compound  symmetry  case  method  remark  result
rhombohedral Ag$_3$AsO$_3$  R3c  -  DFT (PBEsol)  -  hole mass (harmonic mean over directions) 1.166 m_e
CsIBr6  C2/m  -  TM  doubtful  hole mass (harmonic mean over directions) 0.510 m_e
trigonal Sb$_4$TeSe$_3$Cl$_4$  P3m1  -2.4% (0001) biaxial strain, out-of-plane dimension fixed  rVV10  -  hole mass (harmonic mean over directions) 0.483 m_e; energy relative to the unstrained cell 8.928 meV/atom; mean in-plane stress, positive in tension -2.143 GPa
tetragonal AgAlTiSe$_4$  I$\bar{4}$  -  SCAN  -  hole mass (harmonic mean over directions) 1.141 m_e
B6NP5  Pmm2  -1.5% biaxial strain in the (001) plane  DFT (PBEsol)  -  hole mass (harmonic mean over directions) 0.350 m_e; median energy of the optical transitions 6.189 eV; energy relative to the unstrained cell 6.460 meV/atom; mean in-plane stress, positive in tension -6.546 GPa
orthorhombic SeO$_2$  Pmc2$_1$  +2% (010) biaxial strain, out-of-plane dimension fixed  GAM  -  hole mass (harmonic mean over directions) 1.963 m_e; median energy of the optical transitions 6.879 eV
monoclinic C$_5$H$_5$FIN  P2$_1$/m  -  HSE06+D3  doubtful  hole mass (harmonic mean over directions) 2.329 m_e
cubic Au$_2$MoO$_4$  Fd$\bar{3}$m  -  DFT (r2SCAN)  -  hole mass (harmonic mean over directions) 2.477 m_e
Na3LuCl6  R-3  -  TASK  -  hole mass (harmonic mean over directions) 1.372 m_e
tetragonal LaAg$_2$BiO$_2$Se$_2$  P4mm  -  DFT (r2SCAN)  -  hole mass (harmonic mean over directions) 0.694 m_e
tetragonal XeF$_4$  I4/m  -  mBJ  doubtful  hole mass (harmonic mean over directions) 8.359 m_e
tetragonal PbCdF$_4$  P4/mmm  under 15 GPa  DFT (r2SCAN)  -  hole mass (harmonic mean over directions) 2.127 m_e
trigonal In$_7$GaSe$_4$S$_4$  P3m1  +0.75% strain applied along the [0001] axis  rev-vdW-DF2  -  hole mass (harmonic mean over directions) 0.208 m_e; energy relative to the unstrained cell 0.113 meV/atom; uniaxial stress, positive in tension 0.231 GPa
monoclinic Ga$_2$F$_3$  C2/m  -  GLLB-SC  doubtful  hole mass (harmonic mean over directions) 1.531 m_e
cubic ScGaBr$_6$  Fm$\bar{3}$m  -  DFT (PBEsol)  doubtful  hole mass (harmonic mean over directions) 1.013 m_e
NaCuSe  P63/mmc  -  WC  doubtful: the gap is so narrow that the bands may be inverted  hole mass (harmonic mean over directions) 0.111 m_e
triclinic YGaI$_2$Cl$_2$  P$\bar{1}$  +1% (001) biaxial strain  rVV10  -  hole mass (harmonic mean over directions) 0.759 m_e; energy relative to the unstrained cell 0.495 meV/atom; mean in-plane stress, positive in tension 0.210 GPa
MgZn4O5  Immm  -1% biaxial strain in the (001) plane  DFT (r2SCAN)  -  hole mass (harmonic mean over directions) 1.022 m_e; energy relative to the unstrained cell 2.120 meV/atom; mean in-plane stress, positive in tension -3.510 GPa
orthorhombic Ga$_2$Te$_5$  Cmc2$_1$  -  r2SCAN+D3(BJ)  doubtful  hole mass (harmonic mean over directions) 0.495 m_e
trigonal Y$_2$Se$_3$  P$\bar{3}$m1  shear strain of +2.25% between the [1$\bar{1}$00] and [0001] directions  MN15-L  -  hole mass (harmonic mean over directions) 0.329 m_e; median energy of the optical transitions 5.168 eV
orthorhombic Sc$_2$S$_2$Se  Immm  -  DFT (r2SCAN)  -  hole mass (harmonic mean over directions) 0.353 m_e
trigonal SnY$_4$S$_7$  P$\bar{3}$m1  -  rev-vdW-DF2  -  hole mass (harmonic mean over directions) 1.218 m_e
tetragonal BaPbMo$_2$O$_8$  I$\bar{4}$  -  revTPSS  -  hole mass (harmonic mean over directions) 2.747 m_e
tetragonal Ag$_2$BaNb$_2$O$_7$  I4/mmm  -  TPSS  -  hole mass (harmonic mean over directions) 1.550 m_e